Calculated properties

Q: What does r²SCAN+rVV10 give for an isolated slab with 2 metal-atom layers built from bulk ferroelectric Pca21 ZrO2 in the (001) orientation (polar direction [001], H2O taken up on top and bottom (2 each per 27 Å² cell), faces identified by the polarization of the freshly cut slab) (remark: not checked against measurements)?
A: The energy of the crystal that it was cut from relative to the bulk monoclinic (P21/c) phase is 34.8 meV per cation.

Task: estimate the r²SCAN+rVV10 result for a free-standing (112) film of 8 cation layers cut from tetragonal (P42/nmc) Hf0.5Zr0.5O2 (indexed on a 3.6 × 3.6 × 5.2 Å cell, Hf and Zr in alternate planes, with 4 H2O taken up on each face per 37 Å² cell) (remark: not checked against measurements).
Answer: energy of the crystal that it was cut from relative to the bulk monoclinic (P21/c) phase 94.9 meV per cation

Q: What does LDA on r²SCAN+rVV10 geometries give for a free-standing (001) film of 6 cation layers cut from polar orthorhombic (Pca21) HfO2 (polar axis c, in-plane lattice relaxed, with areas as cut, bare, faces named by its polarization as cut) (remark: not checked against measurements)?
A: The energy of the crystal that it was cut from relative to the bulk monoclinic (P21/c) phase is 48.6 meV per cation.